Calculated properties

compound & case & method & remark & log10 of the net rate per site in s⁻¹ at 150 °C, ignoring competing reactions & log10 of the net rate per site in s⁻¹ at 250 °C, ignoring competing reactions & log10 of the net rate per site in s⁻¹ at 350 °C, ignoring competing reactions & log10 of the net rate per site in s⁻¹ at 450 °C, ignoring competing reactions \\
\hline
clean Cu(111) & reaction C8H18O3P* + H2 → OctPO3H2 + H* at a full inhibitor layer of octylphosphonic acid (bound by OctPO3H2 → PC8H18O3* + ½ H2; 5.4 per nm²), 1.48 nm² cell, gas at 10 Pa & transition-state theory on r2SCAN+rVV10 & this method missed its lab check on layers' densities and losses; a higher saddle may lie on the way; other bonds change too & -8.5 & -6.2 & -4.8 & -3.8 \\